an adatom of N on free-standing monolayer 1T-SnS2 | dielectric-dependent range-separated hybrid r2SCAN (remark: the defect holds the carrier little better than the perfect sheet does; the same atoms are lower as another defect; such values missed their lab check) | (2+/+) thermodynamic transition level above the valence band edge: 0.69 eV | (2+/+) thermodynamic transition level below the conduction band edge: 2.90 eV | charge-state transition energy E(+2/+1) on the absolute vacuum scale: -7.34 eV
amorphous SiO2 film surface with an areal OH density of 4.1/nm², bis(ethylcyclopentadienyl)ruthenium adsorbed on a full inhibitor layer of 1,3-dimethylimidazol-2-ylidene (bound by IMe + H* → C5H9N2*; 0.7 per nm²), 10 Pa gas pressure, 1.45 nm² cell | transition-state theory on HSE06-D3(BJ)//r2SCAN+rVV10 (remark: not checked against measurements; one patch of a glass that a learned potential made; the slab has a lower form; with estimated vibrations) | log10 θeq of the intact molecule at 250 °C, neglecting reactions: -4.2
amorphous In-Ga-Zn-O (In:Ga:Zn = 3:1:2), O atom (bonded to 2 In and 1 Ga; 3.31 Å from the defect) at an O vacancy holding one H (charge +1; as H on metal; the missing O was bonded to 1 In and 3 Zn; nearest metals Zn at 2.0 Å, In at 2.1 Å, Zn at 2.4 Å, Zn at 2.5 Å and Zn at 3.4 Å) | LAK on r2SCAN geometries (remark: such values missed their lab check; a learned potential made the glass) | nuclear quadrupole coupling constant C_Q of ¹⁷O: 4.42 MHz
Ta(CH3)3Cl2 + AlI3 → Ta(CH3)3Cl + AlClI3 reaction with all species adsorbed on Al-terminated Al3Ta(110) | RPBE//rev-vdW-DF2 (remark: this method puts whole depositions too far uphill; an adsorbed state has a lower form, perhaps behind a barrier; a bond is so stretched that an adsorbate may be little more than its pieces) | reaction energy with each species adsorbed separately: -0.28 eV
wurtzite ZnO with Mg on 50% of the cation sites, (0001) film at +3% biaxial strain, one quasi-random Zn24Mg24O48 cell, single domain | r²SCAN (remark: not checked against measurements) | piezoelectric stress coefficient e33: 2.39 C/m² | piezoelectric stress coefficient e31: -0.57 C/m² | piezoelectric stress coefficient e15: -0.30 C/m² | e31,f: -3.24 C/m²
amorphous In-Ga-Zn oxide (In:Ga:Zn = 5:1:3), O atom (bonded to 3 In; 3.07 Å from the defect) at an O vacancy holding two H (charge 0; as two H on metals; the missing O was bonded to 3 In and 1 Zn; nearest metals In at 2.0 Å, In at 2.5 Å, Zn at 2.5 Å, In at 2.7 Å and In at 2.8 Å) | r²SCAN (remark: such values missed their lab check; a learned potential made the glass; includes a lasting rearrangement of the glass) | nuclear quadrupole coupling constant C_Q of ¹⁷O: 6.02 MHz | EFG asymmetry parameter η: 0.44
Zr–Te pair (neutral atoms, isolated), spin-polarized (unrestricted), lowest state found | scalar-relativistic Hartree-Fock (remark: unlike r2SCAN's) | difference between the numbers of majority- and minority-spin electrons at 0.4 Å: 2 | difference between the numbers of majority- and minority-spin electrons at 0.45 Å: 2 | difference between the numbers of majority- and minority-spin electrons at 1.3 Å: 4 | difference between the numbers of majority- and minority-spin electrons at 1.4 Å: 4
gas-phase conversion of NbI5 to Nb(CH3O)I4 via protonolysis by CH3OH with release of HI | ωB97X-D3(BJ) | ΔS_rxn at 298 K and 1 bar: -8.8 J/(mol K) | zero-point energy correction to the reaction enthalpy: -10.7 kJ/mol
gas-phase reaction Co(MeCp)(C4H6) → Co(C4H6) + MeCp, C4H6: butadiene | a collision-limit estimate on r2SCAN-D4//PBE0-D3(BJ) (remark: not checked against measurements; a ground state's spin is unsure) | log10 of an upper bound on the high-pressure rate constant in s⁻¹ at 200 °C: -23.4 | log10 of an upper bound on the high-pressure rate constant in s⁻¹ at 300 °C: -15.6 | log10 of an upper bound on the high-pressure rate constant in s⁻¹ at 400 °C: -10.1
InGaZnO4 quenched into the amorphous state at 3 K ps⁻¹, O atom (bonded to 1 In, 1 Ga and 2 Zn at 1.84 to 2.20 Å), defect-free, melt-quenched sample 8 | r2SCAN with semicore states (remark: such values missed their lab check; a learned potential made the glass) | nuclear quadrupole coupling constant C_Q of ¹⁷O: 3.80 MHz
tetragonal P42/nmc Hf0.5Zr0.5O2 with Ta substituting 3.12% of the cation sites and N substituting 1.56% of the anion sites, unstressed, disorder represented by a single Zr16Hf15TaO63N quasirandom cell | r2SCAN+rVV10 | effective coordination number of O: 3.3 | average bond length of O: 2.142 Å | effective coordination number of N: 2.9 | average bond length of N: 2.054 Å
diamond-cubic germanium, substitutional Y, spin state with total moment 0 μB for defect charge +1 and 1 μB for defect charge 0 | HSE06 (remark: it has rearranged away from the named sites; one charge is never the lowest (negative U)) | total mass-weighted distortion ΔQ (+1/0): 1.17 amu^½ Å | maximum ionic displacement between the +1 and 0 charge states: 0.06 Å